Computed values

At the HSE06 hybrid DFT level, a CdHg2Zn2Se5(010) slab [#44] (6.3 Å thick film) shows a computed band gap of 1.73 eV.
According to DFT-LDA, Zr3GeO8 [#121] has a computed widest gap in the density of states around E_F of 3.944 eV and a computed HOMO-LUMO gap of 3.944 eV.
At the DFT (PBEsol) level, LaSc5Zn4 [#123] shows a bulk modulus K of 65 GPa.
According to DFT (PBEsol), MgNi5 [#65] has a min. optical phonon freq. at Γ (imag. as negative) of 165.6 1/cm.
According to AM05, the (001) surface of Fe3N2 [Pnma] (22.0 Å film) (remark: doubtful: it includes the strain energy of another functional's geometry) has a surface formation energy of 2.32 J/m^2.
According to HSE06 hybrid DFT, Hg2SeS [#8] has a computed band gap of 0.19 eV.
At the DD-r²SCANH level, a neutral vacant O site in Cs2TaOCl5 [#107] (simulation box of 36 atoms) shows a computed widest gap in the density of states around E_F of 3.411 eV and a largest atomic spin magnetic moment of 1.409 Bohr magnetons.
According to r2SCAN meta-GGA, SrAuSbSe3 [P21/m] (remark: doubtful: it includes the strain energy of another functional's geometry) has a formation energy from the elements of -0.86 eV per atom.
According to PET-OMat-S (machine-learned potential), Zr3NbC2N2 [#187] has an atomic volume of 12.2 Å^3/atom.
At the MS-B86bl level, As substituting for S in Sc2CS [P63/mmc] (1 in 8) (remark: doubtful: it includes the strain energy of another functional's geometry) shows a substitutional energy of 2.58 eV.
At the r2SCAN meta-GGA level, a BaAu6Ge(11-20) slab [#166] (10.2 Å thick film) shows a vacuum work function of 4.56 eV.
According to DFT (PBEsol), a neutral P-on-Ga antisite in GaAl3PAs3 [P3m1] (32-atom cell, from the pure elements) has a defect formation enthalpy ΔH_f of 2.15 eV.
According to r²SCAN+SOC, the neutral H interstitial in Cu2GeTe3 [#9] (36-atom simulation cell, with respect to the elemental phases) (remark: doubtful: it includes the strain energy of another functional's geometry) has a defect formation enthalpy ΔH_f of 1.16 eV.
At the HSE06 hybrid DFT level, a Cu2SiSe3(100) slab [#44] (11.7 Å thick film) (remark: doubtful: it includes the strain energy of another functional's geometry) shows a surface formation energy of 0.19 J/m^2.
According to HSE06 hybrid DFT, Ba2Ag2SeTeF2 [#99] has a lattice parameter along the a axis of 4.446 Å, a length of lattice vector c of 9.670 Å, a density of 6.385 g/cc, a nearest-neighbor distance averaged over all atoms of 2.738 Å and an average distance from Ba to its 4 nearest neighbors of 2.665 Å.
At the r2SCAN meta-GGA level, a substitutional Co impurity at the Ru site in RuRhNi2Al4 [#123] (substitution level 1/4) shows a DOS near E_F (about ±0.4 eV) of 0.393 states/eV per atom, a spin polarization P close to the Fermi level of 2.93 % and a largest atomic spin magnetic moment of 1.323 Bohr magnetons.